First-principles data

According to r2SCAN with HSE06 band edges, interstitial Mg in cubic Sc2O3 [Ia-3] (remark: a lower state may be missing; the carriers may be the host's own; the host's gap may be too narrow; the carriers probably lie mostly on the host's atoms) has an E(+2/+1) - E_VBM of 4.64 eV, an E_CBM - E(+2/+1) of 1.06 eV, an E(+1/0) - E_VBM of 4.96 eV and an E_CBM - E(+1/0) of 0.73 eV.

According to DD-RSH-CAM, the B_F defect in trigonal yttrium oxyfluoride (remark: the carriers may be the host's own; a charge may not be stable; the host's gap may be too wide) has an E(-2/-3) - E_VBM of 7.27 eV, an E_CBM - E(-2/-3) of 1.26 eV, an E(-3/-4) - E_VBM of 7.70 eV and an E_CBM - E(-3/-4) of 0.82 eV.